Formula & Case & Method & Relaxation volume (charge +1, Fermi level at the valence band top) [Å³] & Relaxation volume (charge +1, Fermi level at the conduction band bottom) [Å³] & Slope of the formation energy with tensile biaxial strain in the (001) plane (charge +1, Fermi level at the valence band top) [meV/%] & Slope of the formation energy with tensile strain under uniaxial stress along [110] (charge +1, Fermi level at the valence band top) [meV/%] \\
\hline
ZB AsGa & Cu_i, in its lowest form at each charge & r2SCAN meta-GGA & 9.8 & 27.5 & -51 & -25 \\